First-principles data

compound & symmetry & case & method & calculated smallest direct gap [eV] \\
\hline
tin monosulfide & - & two-dimensional (2D) nanosheet & HSE06@PBE & 1.793 \\
Ge3Si3N8 & Imm2 & - & PBE0@PBE & 4.074 \\
cubic Cs$_{2}$YAuCl$_{6}$ & Fm$\bar{3}$m, no. 225 & - & PBE0@PBE & 4.645 \\
tetragonal CdPbTe$_{2}$ & P$\bar{4}$m2, no. 115 & in the unit cell of CdHgTe$_{2}$ & HSE06 & 1.491 \\